Crystal  Space group  Functional  Minimum nearest-neighbour distance [Å]
thortveitite-type In2Ge2O7  C2/m  PBEsol  1.752